* Sn3SSe5 (space group Cm): PET-OMAD-S+D3(BJ) (machine-learned potential) Voigt–Reuss–Hill shear modulus 20.99 GPa, E_VRH 54.58 GPa, polycrystalline Poisson's ratio ν (Hill average) 0.300